crystal & space group & system & theory & remark & DOS within ~0.4 eV of E_F [states/eV per atom] \\
\hline
δ-AuSn & P63/mmc & neutral Au vacancy, 32-atom cell & revPBE & doubtful & 0.379 \\
ordered W₀.₅Mo₀.₅Ru₃ & P6̄m2, no. 187 & neutral W-on-Ru antisite (W_Ru) (site 2 of 2), supercell of 24 atoms & RPBE & - & 0.916 \\